Calculated properties

When an adsorbed Ag2 cluster on the basal plane of monolayer 1T-SnS2 (most stable flat-lying geometry) is calculated with r2SCAN+rVV10, the minimum Ag–Ag distance within the cluster is 2.69 Å, the minimum distance to surface S atoms is 2.52 Å, the net Bader charge of the cluster is 0.66 e, the Hirshfeld-partitioned net spin moment on the supported cluster is 0.5 μ_B and the E_adh, frozen free-cluster reference (positive = bound) is 1.53 eV.